Simulation summary

cyclo[CCH2CH2CHCHCH2CHCH]* + O* → cyclo[CCH2CH2CHCCH2CHCH]* + OH* on Rh(100) | rev-vdW-DF2 | transition-state C–H bond length for the bond being broken 1.40 Å | forming H-O bond distance at the TS 1.33 Å | magnitude of the TS imaginary frequency with the slab atoms held fixed 1574 1/cm | Bader charge on the adsorbate in the transition state (net) -1.01 e | E_ZPE(TS) − E_ZPE(IS) -0.13 eV
4H-SiC in P63mc, B on C's site next to Ga on Si's site, 4H polytype, charge -1, spin 1/2, on the hexagonal site of Si and the quasi-cubic site of C, about Cs symmetry, nucleus: B with 3 Si at 1.91 Å and 1 Ga at 2.12 Å, part of the defect and with the most spin | hybrid DFT (HSE06) | boron-11 quadrupole coupling constant (QCC) 2.52 MHz | EFG asymmetry (Vxx − Vyy)/Vzz 0.02 | spin density integrated over the atom's Voronoi cell 0.425 electrons | Ns↑ − Ns↓ in the atom's PAW sphere 0.013 electrons | l = 1 component of the spin population in the atom's PAW sphere 0.227 electrons